Relaxed structures from a DFT study of the reaction AsH3(g) → AsH2* + H* (dissociative adsorption; AsH2 goes to the B atom and H to the Ge atom) at the two atoms of one dimer (bare Ge and bare B) on clean Ge(001)-2×1

They can include metastable forms and reference structures, such as a clean host or a free molecule. Learned potentials proposed many of the starting structures, and made any amorphous part.

A slab (AsBGe111H35, net moment 1 μB), relaxed in r2SCAN+rVV10 with the first 64 atoms held:
148
Lattice="16.001 0 0 0 16.001 0 0 0 25" pbc="T T F"
H 2 0.829 6
H 6 0.829 6
H 10.001 0.829 6
H 14.001 0.829 6
H 2 3.171 6
H 6 3.171 6
H 10.001 3.171 6
H 14.001 3.171 6
H 2 4.829 6
H 6 4.829 6
H 10.001 4.829 6
H 14.001 4.829 6
H 2 7.171 6
H 6 7.171 6
H 10.001 7.171 6
H 14.001 7.171 6
H 2 8.83 6
H 6 8.83 6
H 10.001 8.83 6
H 14.001 8.83 6
H 2 11.172 6
H 6 11.172 6
H 10.001 11.172 6
H 14.001 11.172 6
H 2 12.83 6
H 6 12.83 6
H 10.001 12.83 6
H 14.001 12.83 6
H 2 15.172 6
H 6 15.172 6
H 10.001 15.172 6
H 14.001 15.172 6
Ge 2 2 7
Ge 6 2 7
Ge 10.001 2 7
Ge 14.001 2 7
Ge 2 6 7
Ge 6 6 7
Ge 10.001 6 7
Ge 14.001 6 7
Ge 2 10.001 7
Ge 6 10.001 7
Ge 10.001 10.001 7
Ge 14.001 10.001 7
Ge 2 14.001 7
Ge 6 14.001 7
Ge 10.001 14.001 7
Ge 14.001 14.001 7
Ge 0 2 8.414
Ge 4 2 8.414
Ge 8.001 2 8.414
Ge 12.001 2 8.414
Ge 0 6 8.414
Ge 4 6 8.414
Ge 8.001 6 8.414
Ge 12.001 6 8.414
Ge 0 10.001 8.414
Ge 4 10.001 8.414
Ge 8.001 10.001 8.414
Ge 12.001 10.001 8.414
Ge 0 14.001 8.414
Ge 4 14.001 8.414
Ge 8.001 14.001 8.414
Ge 12.001 14.001 8.414
Ge 4.063 0 9.825
Ge 7.989 0 9.828
Ge 12.057 0 9.826
Ge 15.981 0 9.829
Ge 4.019 4.003 9.831
Ge 7.939 4 9.825
Ge 12.021 3.996 9.816
Ge 15.936 4.003 9.826
Ge 4.066 8 9.826
Ge 7.977 8.001 9.817
Ge 12.057 8 9.817
Ge 15.994 8.001 9.82
Ge 4.02 11.998 9.831
Ge 7.939 12.001 9.824
Ge 12.022 12.004 9.816
Ge 15.935 11.998 9.826
Ge 2.03 0.001 11.144
Ge 1.967 4.001 11.144
Ge 9.981 3.979 11.128
Ge 2.034 8.001 11.146
Ge 10.021 8.001 11.128
Ge 1.968 12 11.144
Ge 9.981 12.022 11.128
Ge 10.031 0.001 11.156
Ge 6.03 0 11.332
Ge 14.019 0 11.337
Ge 5.979 4.011 11.345
Ge 13.965 4.006 11.334
Ge 6.03 8 11.338
Ge 14.032 8.001 11.308
Ge 5.979 11.991 11.344
Ge 13.965 11.996 11.334
Ge 1.996 2.001 12.534
Ge 9.995 2 12.54
Ge 1.994 6.001 12.536
Ge 9.951 5.983 12.481
Ge 1.994 10.001 12.538
Ge 9.95 10.019 12.483
Ge 1.996 14.001 12.531
Ge 9.995 14.002 12.537
Ge 5.999 2.002 12.794
Ge 13.989 2.007 12.795
Ge 6.018 6.012 12.818
Ge 13.981 6.021 12.785
Ge 6.018 9.99 12.816
Ge 13.98 9.981 12.784
Ge 5.999 13.999 12.795
Ge 13.989 13.995 12.796
Ge 3.909 1.873 14.129
Ge 11.899 1.914 14.138
Ge 0.079 2.128 14.125
Ge 8.083 2.132 14.134
Ge 0.071 5.873 14.126
Ge 8.134 5.926 14.126
Ge 3.911 6.133 14.133
Ge 11.852 6.205 14.065
Ge 11.852 9.797 14.065
Ge 3.912 9.869 14.133
Ge 0.07 10.125 14.126
Ge 8.133 10.072 14.127
Ge 0.08 13.87 14.124
Ge 8.085 13.866 14.133
Ge 3.907 14.13 14.128
Ge 11.898 14.089 14.137
Ge 0.979 -0.001 14.913
Ge 8.983 -0.001 14.91
Ge 3.009 4.004 14.916
Ge 10.973 4.063 14.925
Ge 0.979 7.999 14.914
Ge 10.972 11.939 14.924
Ge 3.01 11.998 14.915
B 11.171 8.001 14.98
Ge 9.005 7.999 15.145
Ge 3.369 0.001 15.74
Ge 11.37 0.001 15.734
Ge 0.614 3.999 15.736
Ge 8.597 4.03 15.719
Ge 3.363 8.001 15.743
Ge 0.615 11.999 15.735
Ge 8.597 11.969 15.72
As 11.867 8.001 16.877
H 13.362 8.002 17.064
H 11.475 6.837 17.744
H 11.473 9.162 17.746

A slab (AsBGe111H35, net moment 1 μB), relaxed in r2SCAN+rVV10 with the first 64 atoms held:
148
Lattice="16.001 0 0 0 16.001 0 0 0 25" pbc="T T F"
H 2 0.829 6
H 6 0.829 6
H 10.001 0.829 6
H 14.001 0.829 6
H 2 3.171 6
H 6 3.171 6
H 10.001 3.171 6
H 14.001 3.171 6
H 2 4.829 6
H 6 4.829 6
H 10.001 4.829 6
H 14.001 4.829 6
H 2 7.171 6
H 6 7.171 6
H 10.001 7.171 6
H 14.001 7.171 6
H 2 8.83 6
H 6 8.83 6
H 10.001 8.83 6
H 14.001 8.83 6
H 2 11.172 6
H 6 11.172 6
H 10.001 11.172 6
H 14.001 11.172 6
H 2 12.83 6
H 6 12.83 6
H 10.001 12.83 6
H 14.001 12.83 6
H 2 15.172 6
H 6 15.172 6
H 10.001 15.172 6
H 14.001 15.172 6
Ge 2 2 7
Ge 6 2 7
Ge 10.001 2 7
Ge 14.001 2 7
Ge 2 6 7
Ge 6 6 7
Ge 10.001 6 7
Ge 14.001 6 7
Ge 2 10.001 7
Ge 6 10.001 7
Ge 10.001 10.001 7
Ge 14.001 10.001 7
Ge 2 14.001 7
Ge 6 14.001 7
Ge 10.001 14.001 7
Ge 14.001 14.001 7
Ge 0 2 8.414
Ge 4 2 8.414
Ge 8.001 2 8.414
Ge 12.001 2 8.414
Ge 0 6 8.414
Ge 4 6 8.414
Ge 8.001 6 8.414
Ge 12.001 6 8.414
Ge 0 10.001 8.414
Ge 4 10.001 8.414
Ge 8.001 10.001 8.414
Ge 12.001 10.001 8.414
Ge 0 14.001 8.414
Ge 4 14.001 8.414
Ge 8.001 14.001 8.414
Ge 12.001 14.001 8.414
Ge 4.063 -0.001 9.825
Ge 7.984 0.003 9.824
Ge 12.052 0 9.827
Ge 15.982 0.001 9.828
Ge 4.02 4.002 9.83
Ge 7.94 4.002 9.824
Ge 12.021 3.996 9.816
Ge 15.936 4.003 9.826
Ge 4.068 8.001 9.828
Ge 7.978 7.997 9.818
Ge 12.047 8 9.825
Ge 15.989 8.001 9.821
Ge 4.023 11.999 9.829
Ge 7.945 11.999 9.825
Ge 12.022 12.004 9.814
Ge 15.938 11.999 9.824
Ge 2.03 0.001 11.144
Ge 1.969 4.001 11.142
Ge 9.982 3.975 11.128
Ge 2.033 8.002 11.145
Ge 10.009 7.995 11.143
Ge 1.971 12 11.14
Ge 9.986 12.015 11.13
Ge 10.02 0 11.154
Ge 14.019 0.003 11.332
Ge 5.978 4.009 11.342
Ge 13.966 4.008 11.333
Ge 6.034 8.004 11.342
Ge 14.027 8.002 11.313
Ge 5.982 11.993 11.34
Ge 13.969 11.997 11.328
Ge 6.03 15.999 11.333
Ge 1.999 2.001 12.534
Ge 9.995 1.998 12.54
Ge 1.996 6.001 12.533
Ge 9.968 5.975 12.51
Ge 2 10.003 12.535
Ge 9.981 10.004 12.503
Ge 2.002 13.998 12.531
Ge 10.002 14.005 12.52
Ge 6.003 2.001 12.792
Ge 13.992 2.008 12.792
Ge 6.013 6.008 12.815
Ge 13.986 6.018 12.788
Ge 6.028 10 12.819
Ge 13.986 9.988 12.782
Ge 6.019 13.997 12.797
Ge 13.993 13.998 12.787
Ge 3.913 1.876 14.127
Ge 11.904 1.92 14.135
Ge 0.081 2.131 14.124
Ge 8.086 2.132 14.138
Ge 0.076 5.872 14.122
Ge 8.115 5.891 14.144
Ge 3.911 6.133 14.129
Ge 11.902 6.204 14.134
Ge 11.881 9.82 14.087
Ge 3.917 9.869 14.128
Ge 0.075 10.123 14.117
Ge 8.135 10.136 14.143
Ge 0.081 13.876 14.118
Ge 8.11 13.853 14.134
Ge 3.918 14.133 14.125
Ge 11.883 14.104 14.085
B 11.078 8.014 14.675
Ge 0.983 0.003 14.91
Ge 3.01 4.004 14.915
Ge 10.967 4.07 14.928
Ge 0.98 7.998 14.911
Ge 9.05 8.01 14.949
Ge 3.023 12.001 14.92
Ge 8.996 15.997 14.891
Ge 11.074 11.96 15.09
Ge 3.373 0.003 15.737
Ge 0.616 4.002 15.736
Ge 8.585 4.014 15.748
Ge 3.366 8.002 15.74
Ge 0.623 11.999 15.717
Ge 11.374 15.996 15.71
Ge 8.593 11.995 15.795
H 13.967 12.008 16.951
As 12.477 12.028 17.205
H 12.387 13.23 18.1
H 12.381 10.938 18.236

A slab (AsBGe111H35, net moment 1 μB), relaxed in r2SCAN+rVV10 with the first 64 atoms held:
148
Lattice="16.001 0 0 0 16.001 0 0 0 25" pbc="T T F"
H 2 0.829 6
H 6 0.829 6
H 10.001 0.829 6
H 14.001 0.829 6
H 2 3.171 6
H 6 3.171 6
H 10.001 3.171 6
H 14.001 3.171 6
H 2 4.829 6
H 6 4.829 6
H 10.001 4.829 6
H 14.001 4.829 6
H 2 7.171 6
H 6 7.171 6
H 10.001 7.171 6
H 14.001 7.171 6
H 2 8.83 6
H 6 8.83 6
H 10.001 8.83 6
H 14.001 8.83 6
H 2 11.172 6
H 6 11.172 6
H 10.001 11.172 6
H 14.001 11.172 6
H 2 12.83 6
H 6 12.83 6
H 10.001 12.83 6
H 14.001 12.83 6
H 2 15.172 6
H 6 15.172 6
H 10.001 15.172 6
H 14.001 15.172 6
Ge 2 2 7
Ge 6 2 7
Ge 10.001 2 7
Ge 14.001 2 7
Ge 2 6 7
Ge 6 6 7
Ge 10.001 6 7
Ge 14.001 6 7
Ge 2 10.001 7
Ge 6 10.001 7
Ge 10.001 10.001 7
Ge 14.001 10.001 7
Ge 2 14.001 7
Ge 6 14.001 7
Ge 10.001 14.001 7
Ge 14.001 14.001 7
Ge 0 2 8.414
Ge 4 2 8.414
Ge 8.001 2 8.414
Ge 12.001 2 8.414
Ge 0 6 8.414
Ge 4 6 8.414
Ge 8.001 6 8.414
Ge 12.001 6 8.414
Ge 0 10.001 8.414
Ge 4 10.001 8.414
Ge 8.001 10.001 8.414
Ge 12.001 10.001 8.414
Ge 0 14.001 8.414
Ge 4 14.001 8.414
Ge 8.001 14.001 8.414
Ge 12.001 14.001 8.414
Ge 4.059 0 9.825
Ge 7.985 0 9.83
Ge 12.059 0 9.826
Ge 15.984 0 9.828
Ge 4.021 3.998 9.824
Ge 7.936 4.002 9.825
Ge 12.024 3.996 9.816
Ge 15.943 4.003 9.826
Ge 4.061 8 9.826
Ge 7.979 8.001 9.824
Ge 12.054 8 9.822
Ge 15.992 8.001 9.819
Ge 4.022 12.002 9.823
Ge 7.936 12 9.826
Ge 12.024 12.004 9.815
Ge 15.943 11.998 9.826
Ge 2.027 0.001 11.149
Ge 1.979 3.999 11.141
Ge 9.981 3.978 11.124
Ge 2.03 8.001 11.148
Ge 10.021 8.002 11.143
Ge 1.98 12.002 11.14
Ge 9.981 12.023 11.124
Ge 10.031 0 11.155
Ge 6.023 0 11.333
Ge 14.023 0.001 11.335
Ge 5.971 4.009 11.343
Ge 13.969 4.007 11.331
Ge 6.025 8 11.338
Ge 14.029 8.001 11.311
Ge 5.971 11.992 11.342
Ge 13.969 11.995 11.331
Ge 1.993 2.002 12.537
Ge 9.991 2.001 12.537
Ge 1.984 5.991 12.52
Ge 9.958 5.98 12.508
Ge 1.985 10.012 12.521
Ge 9.958 10.022 12.511
Ge 1.993 14 12.533
Ge 9.992 14.001 12.535
Ge 5.987 2.001 12.794
Ge 13.992 2.009 12.791
Ge 5.984 6.008 12.817
Ge 13.986 6.018 12.784
Ge 5.985 9.992 12.816
Ge 13.986 9.984 12.784
Ge 5.987 14 12.796
Ge 13.993 13.994 12.792
Ge 3.898 1.871 14.139
Ge 11.903 1.913 14.129
Ge 0.075 2.131 14.13
Ge 8.076 2.129 14.129
Ge 0.095 5.869 14.08
Ge 8.096 5.886 14.137
Ge 3.878 6.144 14.134
Ge 11.898 6.196 14.128
Ge 11.9 9.807 14.13
Ge 3.88 9.856 14.135
Ge 0.094 10.132 14.079
Ge 8.095 10.113 14.138
Ge 0.077 13.87 14.128
Ge 8.078 13.87 14.129
Ge 3.896 14.129 14.136
Ge 11.902 14.09 14.129
B 11.056 8.002 14.658
Ge 0.974 0.001 14.92
Ge 8.982 -0.001 14.902
Ge 2.992 4.006 14.907
Ge 10.963 4.06 14.918
Ge 10.965 11.943 14.919
Ge 2.992 11.994 14.907
Ge 9.033 7.999 14.959
Ge 0.886 8.001 15.054
Ge 3.362 -0.001 15.746
Ge 11.368 0.001 15.728
Ge 0.604 4.016 15.719
Ge 8.585 4.01 15.739
Ge 0.604 11.983 15.718
Ge 8.586 11.989 15.741
Ge 3.359 8.001 15.78
H 14.168 8.042 17.207
As 15.669 8.006 17.277
H 15.841 6.842 18.211
H 15.892 9.132 18.245

A slab (AsBGe111H35, net moment 1 μB), relaxed in r2SCAN+rVV10 with the first 64 atoms held:
148
Lattice="16.001 0 0 0 16.001 0 0 0 25" pbc="T T F"
H 2 0.829 6
H 6 0.829 6
H 10.001 0.829 6
H 14.001 0.829 6
H 2 3.171 6
H 6 3.171 6
H 10.001 3.171 6
H 14.001 3.171 6
H 2 4.829 6
H 6 4.829 6
H 10.001 4.829 6
H 14.001 4.829 6
H 2 7.171 6
H 6 7.171 6
H 10.001 7.171 6
H 14.001 7.171 6
H 2 8.83 6
H 6 8.83 6
H 10.001 8.83 6
H 14.001 8.83 6
H 2 11.172 6
H 6 11.172 6
H 10.001 11.172 6
H 14.001 11.172 6
H 2 12.83 6
H 6 12.83 6
H 10.001 12.83 6
H 14.001 12.83 6
H 2 15.172 6
H 6 15.172 6
H 10.001 15.172 6
H 14.001 15.172 6
Ge 2 2 7
Ge 6 2 7
Ge 10.001 2 7
Ge 14.001 2 7
Ge 2 6 7
Ge 6 6 7
Ge 10.001 6 7
Ge 14.001 6 7
Ge 2 10.001 7
Ge 6 10.001 7
Ge 10.001 10.001 7
Ge 14.001 10.001 7
Ge 2 14.001 7
Ge 6 14.001 7
Ge 10.001 14.001 7
Ge 14.001 14.001 7
Ge 0 2 8.414
Ge 4 2 8.414
Ge 8.001 2 8.414
Ge 12.001 2 8.414
Ge 0 6 8.414
Ge 4 6 8.414
Ge 8.001 6 8.414
Ge 12.001 6 8.414
Ge 0 10.001 8.414
Ge 4 10.001 8.414
Ge 8.001 10.001 8.414
Ge 12.001 10.001 8.414
Ge 0 14.001 8.414
Ge 4 14.001 8.414
Ge 8.001 14.001 8.414
Ge 12.001 14.001 8.414
Ge 7.984 0.001 9.824
Ge 12.059 -0.001 9.823
Ge 15.982 -0.001 9.824
Ge 4.016 4.003 9.829
Ge 7.942 4.001 9.822
Ge 12.027 3.997 9.817
Ge 15.934 4.004 9.829
Ge 4.062 8.003 9.821
Ge 7.988 7.997 9.828
Ge 12.063 7.997 9.822
Ge 15.993 8.002 9.821
Ge 4.019 11.997 9.833
Ge 7.938 12.002 9.826
Ge 12.021 12.007 9.819
Ge 15.932 11.997 9.829
Ge 4.055 15.999 9.818
Ge 1.967 4.003 11.146
Ge 9.984 3.992 11.125
Ge 2.035 8.004 11.145
Ge 1.965 11.996 11.145
Ge 9.979 12.012 11.129
Ge 2.026 15.999 11.142
Ge 10.027 15.989 11.145
Ge 10.035 8.011 11.15
Ge 5.98 4.016 11.336
Ge 13.965 4.018 11.345
Ge 6.024 8.018 11.325
Ge 14.036 8.013 11.316
Ge 5.978 11.982 11.346
Ge 13.962 11.987 11.341
Ge 6.02 15.987 11.319
Ge 14.024 15.992 11.33
Ge 1.995 1.998 12.529
Ge 10.014 2.004 12.514
Ge 1.992 6.003 12.534
Ge 9.989 5.959 12.517
Ge 1.994 10 12.544
Ge 9.977 10.035 12.505
Ge 1.994 14 12.53
Ge 10 14.001 12.539
Ge 5.959 1.995 12.763
Ge 14.008 1.998 12.78
Ge 5.988 6.026 12.794
Ge 13.974 6.038 12.8
Ge 6.035 9.988 12.829
Ge 13.952 9.984 12.809
Ge 5.991 13.994 12.792
Ge 13.99 13.991 12.796
Ge 3.897 1.87 14.132
Ge 11.92 1.877 14.11
Ge 8.056 2.005 14.069
Ge 0.085 2.128 14.125
Ge 0.073 5.886 14.121
Ge 3.903 6.144 14.135
Ge 8.096 6.103 14.087
Ge 11.878 6.313 14.127
Ge 11.849 9.757 14.134
Ge 3.92 9.866 14.133
Ge 8.157 10.047 14.127
Ge 0.063 10.127 14.125
Ge 8.074 13.822 14.132
Ge 0.08 13.867 14.126
Ge 3.903 14.125 14.126
Ge 11.898 14.068 14.138
Ge 3.008 4.01 14.908
Ge 11.18 4.093 14.875
Ge 0.978 8.01 14.92
Ge 10.98 11.911 14.932
Ge 3.008 11.991 14.913
Ge 9.009 15.925 14.924
Ge 0.979 15.997 14.913
B 11.205 8.024 15.164
Ge 8.748 4.041 15.254
Ge 9.058 8.046 15.277
Ge 0.615 4.008 15.73
Ge 8.596 11.944 15.726
Ge 0.616 11.996 15.737
Ge 3.371 15.995 15.744
Ge 11.401 15.988 15.739
Ge 3.368 8.008 15.754
H 11.653 8.014 16.28
H 6.863 7.846 17.222
As 8.312 8.106 17.607
H 8.575 6.617 17.78

A slab (AsBGe111H35, net moment 1 μB), relaxed in r2SCAN+rVV10 with the first 64 atoms held:
148
Lattice="16.001 0 0 0 16.001 0 0 0 25" pbc="T T F"
H 2 0.829 6
H 6 0.829 6
H 10.001 0.829 6
H 14.001 0.829 6
H 2 3.171 6
H 6 3.171 6
H 10.001 3.171 6
H 14.001 3.171 6
H 2 4.829 6
H 6 4.829 6
H 10.001 4.829 6
H 14.001 4.829 6
H 2 7.171 6
H 6 7.171 6
H 10.001 7.171 6
H 14.001 7.171 6
H 2 8.83 6
H 6 8.83 6
H 10.001 8.83 6
H 14.001 8.83 6
H 2 11.172 6
H 6 11.172 6
H 10.001 11.172 6
H 14.001 11.172 6
H 2 12.83 6
H 6 12.83 6
H 10.001 12.83 6
H 14.001 12.83 6
H 2 15.172 6
H 6 15.172 6
H 10.001 15.172 6
H 14.001 15.172 6
Ge 2 2 7
Ge 6 2 7
Ge 10.001 2 7
Ge 14.001 2 7
Ge 2 6 7
Ge 6 6 7
Ge 10.001 6 7
Ge 14.001 6 7
Ge 2 10.001 7
Ge 6 10.001 7
Ge 10.001 10.001 7
Ge 14.001 10.001 7
Ge 2 14.001 7
Ge 6 14.001 7
Ge 10.001 14.001 7
Ge 14.001 14.001 7
Ge 0 2 8.414
Ge 4 2 8.414
Ge 8.001 2 8.414
Ge 12.001 2 8.414
Ge 0 6 8.414
Ge 4 6 8.414
Ge 8.001 6 8.414
Ge 12.001 6 8.414
Ge 0 10.001 8.414
Ge 4 10.001 8.414
Ge 8.001 10.001 8.414
Ge 12.001 10.001 8.414
Ge 0 14.001 8.414
Ge 4 14.001 8.414
Ge 8.001 14.001 8.414
Ge 12.001 14.001 8.414
Ge 7.984 0.001 9.824
Ge 12.06 0 9.823
Ge 15.982 -0.001 9.824
Ge 4.016 4.003 9.829
Ge 7.941 4.001 9.822
Ge 12.029 3.997 9.817
Ge 15.935 4.004 9.828
Ge 4.062 8.002 9.821
Ge 7.988 7.998 9.827
Ge 12.064 7.997 9.823
Ge 15.994 8.002 9.821
Ge 4.018 11.997 9.833
Ge 7.938 12.002 9.826
Ge 12.021 12.007 9.82
Ge 15.932 11.997 9.829
Ge 4.054 15.999 9.818
Ge 1.968 4.003 11.147
Ge 9.985 3.995 11.124
Ge 2.035 8.004 11.146
Ge 10.035 8.016 11.149
Ge 1.965 11.996 11.146
Ge 9.978 12.013 11.13
Ge 2.026 15.999 11.143
Ge 10.027 15.99 11.146
Ge 5.98 4.017 11.336
Ge 13.968 4.017 11.343
Ge 6.024 8.018 11.325
Ge 14.037 8.012 11.316
Ge 5.977 11.981 11.346
Ge 13.963 11.987 11.341
Ge 6.02 15.985 11.319
Ge 14.025 15.992 11.33
Ge 1.995 1.998 12.53
Ge 10.016 2.007 12.514
Ge 1.993 6.003 12.536
Ge 9.995 5.964 12.514
Ge 1.995 10 12.545
Ge 9.974 10.036 12.508
Ge 1.994 13.999 12.531
Ge 10.001 14.002 12.54
Ge 5.957 1.994 12.761
Ge 14.011 1.998 12.779
Ge 5.987 6.026 12.793
Ge 13.978 6.035 12.798
Ge 6.033 9.988 12.829
Ge 13.954 9.984 12.808
Ge 5.99 13.992 12.792
Ge 13.991 13.99 12.796
Ge 3.896 1.869 14.133
Ge 11.923 1.875 14.11
Ge 8.056 1.999 14.065
Ge 0.086 2.128 14.126
Ge 0.075 5.885 14.123
Ge 3.904 6.145 14.138
Ge 8.1 6.106 14.079
Ge 11.883 6.309 14.125
Ge 11.851 9.756 14.132
Ge 3.92 9.865 14.135
Ge 8.154 10.043 14.128
Ge 0.063 10.126 14.125
Ge 8.073 13.818 14.132
Ge 0.081 13.866 14.127
Ge 3.902 14.124 14.127
Ge 11.9 14.065 14.138
Ge 3.01 4.01 14.91
Ge 11.185 4.09 14.879
Ge 0.98 8.009 14.92
Ge 10.981 11.908 14.931
Ge 3.008 11.989 14.914
Ge 9.009 15.92 14.923
Ge 0.98 15.996 14.914
Ge 8.749 4.039 15.239
B 11.213 8.021 15.161
Ge 9.064 8.044 15.276
Ge 0.616 4.008 15.732
Ge 8.598 11.941 15.725
Ge 0.616 11.994 15.737
Ge 3.371 15.994 15.745
Ge 11.4 15.986 15.738
Ge 3.369 8.008 15.759
H 11.656 8.01 16.278
As 8.121 7.956 17.533
H 9.075 6.84 17.934
H 9.088 9.016 18.036

A slab (AsBGe111H35, net moment 1 μB), relaxed in r2SCAN+rVV10 with the first 64 atoms held:
148
Lattice="16.001 0 0 0 16.001 0 0 0 25" pbc="T T F"
H 2 0.829 6
H 6 0.829 6
H 10.001 0.829 6
H 14.001 0.829 6
H 2 3.171 6
H 6 3.171 6
H 10.001 3.171 6
H 14.001 3.171 6
H 2 4.829 6
H 6 4.829 6
H 10.001 4.829 6
H 14.001 4.829 6
H 2 7.171 6
H 6 7.171 6
H 10.001 7.171 6
H 14.001 7.171 6
H 2 8.83 6
H 6 8.83 6
H 10.001 8.83 6
H 14.001 8.83 6
H 2 11.172 6
H 6 11.172 6
H 10.001 11.172 6
H 14.001 11.172 6
H 2 12.83 6
H 6 12.83 6
H 10.001 12.83 6
H 14.001 12.83 6
H 2 15.172 6
H 6 15.172 6
H 10.001 15.172 6
H 14.001 15.172 6
Ge 2 2 7
Ge 6 2 7
Ge 10.001 2 7
Ge 14.001 2 7
Ge 2 6 7
Ge 6 6 7
Ge 10.001 6 7
Ge 14.001 6 7
Ge 2 10.001 7
Ge 6 10.001 7
Ge 10.001 10.001 7
Ge 14.001 10.001 7
Ge 2 14.001 7
Ge 6 14.001 7
Ge 10.001 14.001 7
Ge 14.001 14.001 7
Ge 0 2 8.414
Ge 4 2 8.414
Ge 8.001 2 8.414
Ge 12.001 2 8.414
Ge 0 6 8.414
Ge 4 6 8.414
Ge 8.001 6 8.414
Ge 12.001 6 8.414
Ge 0 10.001 8.414
Ge 4 10.001 8.414
Ge 8.001 10.001 8.414
Ge 12.001 10.001 8.414
Ge 0 14.001 8.414
Ge 4 14.001 8.414
Ge 8.001 14.001 8.414
Ge 12.001 14.001 8.414
Ge 7.985 0.001 9.824
Ge 12.06 -0.001 9.823
Ge 4.017 4.003 9.829
Ge 7.943 4.001 9.823
Ge 12.026 3.997 9.818
Ge 15.934 4.004 9.828
Ge 4.063 8.003 9.821
Ge 7.988 7.999 9.827
Ge 12.063 7.998 9.822
Ge 15.993 8.002 9.821
Ge 4.018 11.997 9.832
Ge 7.938 12.002 9.826
Ge 12.02 12.007 9.82
Ge 15.931 11.997 9.829
Ge 4.055 15.998 9.818
Ge 15.982 15.999 9.824
Ge 1.968 4.002 11.145
Ge 9.984 3.996 11.129
Ge 2.035 8.003 11.144
Ge 10.035 8.014 11.148
Ge 1.965 11.995 11.145
Ge 9.978 12.013 11.131
Ge 2.026 15.998 11.142
Ge 10.028 15.993 11.146
Ge 5.982 4.017 11.337
Ge 13.966 4.016 11.344
Ge 6.025 8.017 11.325
Ge 14.036 8.011 11.316
Ge 5.978 11.981 11.345
Ge 13.962 11.985 11.341
Ge 6.021 15.987 11.319
Ge 14.024 15.991 11.33
Ge 1.995 1.998 12.529
Ge 10.014 2.007 12.519
Ge 1.993 6.002 12.534
Ge 9.99 5.967 12.515
Ge 1.993 9.999 12.543
Ge 9.974 10.035 12.508
Ge 1.995 13.999 12.53
Ge 10.001 14.004 12.538
Ge 5.959 1.994 12.762
Ge 14.009 1.996 12.78
Ge 5.992 6.026 12.796
Ge 13.976 6.035 12.799
Ge 6.034 9.988 12.828
Ge 13.952 9.982 12.809
Ge 5.991 13.993 12.791
Ge 13.989 13.989 12.796
Ge 3.897 1.87 14.131
Ge 11.923 1.869 14.114
Ge 8.054 2.001 14.071
Ge 0.086 2.127 14.125
Ge 0.075 5.884 14.121
Ge 3.905 6.144 14.134
Ge 8.102 6.11 14.09
Ge 11.879 6.304 14.123
Ge 11.849 9.75 14.134
Ge 3.919 9.865 14.132
Ge 8.155 10.045 14.13
Ge 0.062 10.125 14.125
Ge 8.074 13.817 14.131
Ge 0.081 13.866 14.125
Ge 3.904 14.124 14.126
Ge 11.897 14.061 14.138
Ge 3.009 4.01 14.909
Ge 11.184 4.084 14.879
Ge 0.98 8.008 14.92
Ge 10.978 11.903 14.93
Ge 3.008 11.99 14.912
Ge 9.008 15.919 14.924
Ge 0.981 15.996 14.912
Ge 8.753 4.041 15.243
B 11.212 8.014 15.164
Ge 9.062 8.05 15.294
Ge 0.616 4.007 15.73
Ge 8.596 11.943 15.728
Ge 0.616 11.994 15.736
Ge 3.372 15.995 15.743
Ge 11.398 15.98 15.74
Ge 3.369 8.007 15.754
H 11.662 8.005 16.278
As 8.217 7.91 17.596
H 7.745 9.355 17.587
H 9.561 8.319 18.175
